Computed values

* reaction Co(acac)2(g) + 2/3 Si3H8(g) → CoSi2(s) + 3 C2H2(g) + 4 CO(g) + 20/3 H2(g), acac: acetylacetonate: ωB97M(2) with measured sublimation enthalpies and rev-vdW-DF2's formation energy of the solid (remark: the same calculation in ωB97M-V missed its lab check) reaction enthalpy at 298 K 8.75 eV
* diamond cubic Si (space group Fd-3m), interstitial Fe next to interstitial H, net spin 2 μB at charge +1 and 3 μB at charge 0, in a metastable form at charge 0: DD-r2SCAN transition level above valence band (+1/0) 0.78 eV, transition level below conduction band (+1/0) 0.37 eV
* LiNbO3-type lithium metatantalate, arsenic at the tantalum position: HSE06 (remark: this charge state isn't settled) distance from the As atom to its nearest neighbour, O (charge +2) 1.80 Å, displacement of the As atom from the lattice site (charge +2) 0.31 Å
* polar orthorhombic (Pca21) HfO2 with La on 3.12% of the cation sites and Ta on 3.12% of the cation sites, stress-free, one quasi-random Hf30LaTaO64 cell, single domain, axis 1 the long one and 3 along the polarization as counted from fluorite: r2SCAN+rVV10 (remark: not checked against measurements) elastic constant C44 96 GPa, elastic constant C55 95 GPa, elastic constant C66 136 GPa